{"formula": "non-crystalline InGaZnO4 formed by cooling at 3 kelvin per picosecond", "case": "In atom (bonded to 5 O at 2.03 to 2.27 Å), defect-free quenched configuration #5", "xc": "r²SCAN with semicore states", "remark": "such values missed their lab check, which had only other elements; a learned potential made the glass", "¹¹⁵In C_Q [MHz]": 160}
{"formula": "Mg-doped InGaZnO4 (R3m, 25% of Zn sites substituted, 3.1×10²¹ cm⁻³)", "case": "layered Ga/Zn ordering, periodically repeated neutral impurities, r2SCAN lattice of the pure host crystal, spin-orbit coupling not included", "xc": "LAK on r²SCAN geometries", "remark": "not checked against measurements", "impurity scattering potential for electrons (rms matrix element times cell volume) at q = 1.12 Å⁻¹ and 2.69 eV from the conduction band edge [eV Å³]": 9}